First-principles data

Calculations on the point defect Ar$_{i}$ in cubic ordered Mg$_{0.75}$Cd$_{0.25}$Te (P-43m, No. 215) (chemically ordered alloy) with r²SCAN+rVV10 with HSE06 band edges (remark: a lower state may be missing) yield an only stable charge of 0.00 e.